DFT results

compound	case	theory	remark	result
bare alpha-Al2O3 (0001)	surface Al atom (bonded to 3 O, and to F of the adsorbate; 0.3 Å above the adsorbate-free surface's top heavy atom; Al-O 1.68 to 1.78 Å, Al-adsorbate F 1.89 Å) beside intact adsorbed SF4, 0.73 nm⁻² coverage	HSE06 ΔSCF on r2SCAN+rVV10 geometries	its lab check passed, but had no case like this; partly dissociated, with a bond stretched by over 18%; its calibration, in a metal, may not carry over; at best metastable, as a reacted form is lower	Al 2p3/2 core-level binding energy (CLBE, from the surface's pre-adsorption vacuum level, aligned to one measured peak) 79.42 eV
bare Al(111) surface	surface Al atom (bonded to 7 Al, and to C of the adsorbate; 0.4 Å above the adsorbate-free surface's top heavy atom) beside intact adsorbed CoCp(CO)2, 0.91 nm⁻² coverage	RPBE ΔSCF on r2SCAN+rVV10 geometries	its lab check passed, but had no case like this; partly dissociated, with a bond stretched by over 18%	Al 2p3/2 BE (vs. EF, one-point calibration to experiment) 72.71 eV; Al 2p3/2 CLS relative to the substrate component 0.07 eV